First-principles data

LDA predicts that the (001) face of Nb-Mo-Rh compound Nb<sub>6</sub>Mo<sub>5</sub>Rh in Immm (slab thickness = 20.3 Å) has an average DOS within approximately ±0.2 eV of the Fermi level of 0.760 states/eV per atom.
r2SCAN+SOC predicts that neutral Cu<sub>Au</sub> in Au-Cu-Zn compound AuCu<sub>3</sub>Zn<sub>4</sub> in P4/mmm (32 atoms per supercell) has an average DOS within approximately ±0.4 eV of the Fermi level of 0.248 states/eV per atom.
BEEF-vdW gives titanium germanide (Ti<sub>5</sub>Ge<sub>3</sub>) in Fmmm an average DOS within approximately ±0.4 eV of the Fermi level of 1.070 states/eV per atom.
r2SCAN gives titanium manganese oxide (TiMnO<sub>4</sub>) in P2<sub>1</sub>/c a max. atomic spin moment m<sub>s</sub> of 2.555 μB.